| Crystal | Space group | Case | Functional | Volume [Å³/atom] |
|---|---|---|---|---|
| Au6TaMg | #123 | -2.4% biaxial strain in the (100) plane | PET-MAD-S 1.6 (machine-learned potential) | 17.5 |
| Cr3PtAu4 | P2/m | -1.2% uniaxial strain along [100] | r²SCAN | 16.2 |
| cesium hexafluororhenate(IV) | #164 | +0.75% biaxial strain in the (0001) plane | CHGNet 0.3.0 (machine-learned potential) | 20.5 |
| Lu3PtAu2 | P4/mmm | - | HSE06 | 21.4 |